{"formula": "amorphous oxide of In and Ga in the atomic ratio 2:1", "case": "Ga atom (bonded to 5 O; 3.58 Å from the defect) at interstitial H (charge -1; as H on metal; nearest metals In at 1.9 Å, In at 2.3 Å, Ga at 3.0 Å, Ga at 3.1 Å and In at 3.2 Å)", "xc": "LAK on r2SCAN geometries", "remark": "such values missed their lab check; a learned potential made the glass; usually not the lowest form at this charge", "NQCC C_Q for Ga-71 [MHz]": 14.0}
{"formula": "low quartz (silicon dioxide)", "case": "missing O atom neighboring Ge on the Si site, spin state with total moment 0 μB for defect charge 0 and 1 μB for defect charge -1", "xc": "DD-r2SCAN", "remark": "the same atoms are lower as another defect", "generalised configuration coordinate offset ΔQ between the 0 and -1 charge states [amu^½ Å]": 6.03, "maximum displacement of any atom between the q = 0 and q = -1 geometries [Å]": 0.50}
{"formula": "aqueous cleavage of the Si-Si bond of SiH₃-SiH₃ (a cluster model of silicon) by F⁻", "case": "etchant 1 mol dm⁻³, 1 additional explicit solvent water, associative mechanism", "xc": "ωB97M-V/SMD//B3LYP-D4", "remark": "this method missed its lab check; the change with temperature is unreliable; rough, as its top isn't a saddle; with so few waters the barrier may be far off", "ΔG‡(80 °C, largest rise from reactants or any earlier minimum) [kJ/mol]": 51.1, "log10 k (Eyring, per bond, k in s⁻¹, 80 °C, 1 M etchant)": 5.3}
{"formula": "corundum (aluminium oxide)", "case": "Y on the Al site neighboring La on the Al site, charge +1, spin 1/2, about C1 symmetry, nucleus: O with 4 Al at 1.86 to 1.98 Å, 2.61 Å from the atom with the most spin", "xc": "r2SCAN on HSE06 geometries", "quadrupolar coupling constant χ of oxygen-17 [MHz]": 2.11, "spin-up minus spin-down electron count in the atom's Voronoi cell [electrons]": 0.025}